{"compound": "potassium hexafluoropalladate(IV)", "space_group": "P-3m1, trigonal", "method": "r2SCAN meta-GGA", "mean Bader charge (K) [e]": 0.91, "mean Bader charge (Pd) [e]": 1.87, "mean Bader charge (F) [e]": -0.62}
{"compound": "beryllium sulfide", "space_group": "R3m, rhombohedral", "method": "r2SCAN meta-GGA", "mean Bader charge (Be) [e]": 1.67, "mean Bader charge (S) [e]": -1.67}
{"compound": "Cr(Se2O5)(SeO4)", "space_group": "Cc, monoclinic", "method": "r2SCAN meta-GGA", "mean Bader charge (Cr) [e]": 2.12, "mean Bader charge (Se) [e]": 2.41, "mean Bader charge (O) [e]": -1.04}
{"compound": "Ca2CrH6", "space_group": "Fm-3m, cubic", "method": "r2SCAN meta-GGA", "mean Bader charge (Ca) [e]": 1.48, "mean Bader charge (Cr) [e]": 0.86, "mean Bader charge (H) [e]": -0.64}
{"compound": "Rb3Cu5O4", "space_group": "P21/c, monoclinic", "method": "r2SCAN meta-GGA", "mean Bader charge (Rb) [e]": 0.82, "mean Bader charge (Cu) [e]": 0.45, "mean Bader charge (O) [e]": -1.18}
{"compound": "La6SiSb2S3", "space_group": "C2/m", "method": "r2SCAN+rVV10", "mean Bader charge (La) [e]": 1.59, "mean Bader charge (Si) [e]": -1.89, "mean Bader charge (Sb) [e]": -1.62, "mean Bader charge (S) [e]": -1.48}
{"compound": "(NH4)2CrCl5·H2O", "space_group": "Pnma, orthorhombic", "method": "r2SCAN+U+rVV10", "mean Bader charge (N) [e]": -1.15, "mean Bader charge (H) [e]": 0.52, "mean Bader charge (Cr) [e]": 1.72, "mean Bader charge (O) [e]": -1.23, "mean Bader charge (Cl) [e]": -0.67}
{"compound": "ZrTe2At2", "space_group": "P-1, triclinic", "method": "r2SCAN+rVV10", "mean Bader charge (Zr) [e]": 1.73, "mean Bader charge (Te) [e]": -0.38, "mean Bader charge (At) [e]": -0.49}
{"compound": "Sr3Au2As4", "space_group": "C2/m", "method": "r2SCAN+rVV10", "mean Bader charge (Sr) [e]": 1.45, "mean Bader charge (Au) [e]": -0.70, "mean Bader charge (As) [e]": -0.74}
{"compound": "Sr6Ag2Ga", "space_group": "Fmmm, orthorhombic", "method": "r2SCAN meta-GGA", "mean Bader charge (Sr) [e]": 1.00, "mean Bader charge (Ag) [e]": -1.93, "mean Bader charge (Ga) [e]": -2.12}
{"compound": "Ca2FePt2", "space_group": "Immm, orthorhombic", "method": "r2SCAN meta-GGA", "mean Bader charge (Ca) [e]": 1.37, "mean Bader charge (Fe) [e]": 0.24, "mean Bader charge (Pt) [e]": -1.49}
{"compound": "LaSc2MgAu4", "space_group": "R-3m", "method": "r2SCAN meta-GGA", "mean Bader charge (La) [e]": 1.60, "mean Bader charge (Sc) [e]": 1.63, "mean Bader charge (Mg) [e]": 1.59, "mean Bader charge (Au) [e]": -1.61}
{"compound": "Y2PdSn", "space_group": "Amm2, orthorhombic", "method": "r2SCAN meta-GGA", "mean Bader charge (Y) [e]": 1.64, "mean Bader charge (Pd) [e]": -1.71, "mean Bader charge (Sn) [e]": -1.57}
{"compound": "AgSbSeS", "space_group": "P4/mmm, tetragonal", "method": "r2SCAN meta-GGA", "mean Bader charge (Ag) [e]": 0.42, "mean Bader charge (Sb) [e]": 1.04, "mean Bader charge (Se) [e]": -0.63, "mean Bader charge (S) [e]": -0.83}
{"compound": "Y2RuIrGa4", "space_group": "Amm2, orthorhombic", "method": "r2SCAN meta-GGA", "mean Bader charge (Y) [e]": 1.71, "mean Bader charge (Ru) [e]": -1.23, "mean Bader charge (Ir) [e]": -1.68, "mean Bader charge (Ga) [e]": -0.13}
{"compound": "TiAuGaAl", "space_group": "Pmmm, orthorhombic", "method": "r2SCAN meta-GGA", "mean Bader charge (Ti) [e]": 1.25, "mean Bader charge (Au) [e]": -1.86, "mean Bader charge (Ga) [e]": -0.39, "mean Bader charge (Al) [e]": 1.00}
{"compound": "Cu4GeS4", "space_group": "P21/c, monoclinic", "method": "r2SCAN meta-GGA", "mean Bader charge (Cu) [e]": 0.51, "mean Bader charge (Ge) [e]": 1.31, "mean Bader charge (S) [e]": -0.83}
{"compound": "RbBaUI6", "space_group": "P-31c, trigonal", "method": "r2SCAN+U", "mean Bader charge (Rb) [e]": 0.86, "mean Bader charge (Ba) [e]": 1.53, "mean Bader charge (U) [e]": 1.90, "mean Bader charge (I) [e]": -0.71}
{"compound": "Sc4AuAl3", "space_group": "P4/mmm, tetragonal", "method": "r2SCAN meta-GGA", "mean Bader charge (Sc) [e]": 1.39, "mean Bader charge (Au) [e]": -1.82, "mean Bader charge (Al) [e]": -1.25}
{"compound": "Sc2AuSe", "space_group": "Cmcm", "method": "r2SCAN meta-GGA", "mean Bader charge (Sc) [e]": 1.65, "mean Bader charge (Au) [e]": -1.81, "mean Bader charge (Se) [e]": -1.49}
{"compound": "Ag3Ga11", "space_group": "Cm, monoclinic", "method": "r2SCAN meta-GGA", "mean Bader charge (Ag) [e]": -0.28, "mean Bader charge (Ga) [e]": 0.08}
{"compound": "Sr2Co2GaC", "space_group": "Immm, orthorhombic", "method": "r2SCAN meta-GGA", "mean Bader charge (Sr) [e]": 1.35, "mean Bader charge (Co) [e]": -0.38, "mean Bader charge (Ga) [e]": -0.52, "mean Bader charge (C) [e]": -1.41}
{"compound": "Ba4In5Bi6", "space_group": "Cmc21, orthorhombic", "method": "r2SCAN+rVV10", "mean Bader charge (Ba) [e]": 1.27, "mean Bader charge (In) [e]": 0.07, "mean Bader charge (Bi) [e]": -0.90}
{"compound": "LaGdH2I4", "space_group": "P-6m2, hexagonal", "method": "r2SCAN+rVV10", "mean Bader charge (La) [e]": 1.80, "mean Bader charge (Gd) [e]": 1.84, "mean Bader charge (H) [e]": -0.62, "mean Bader charge (I) [e]": -0.60}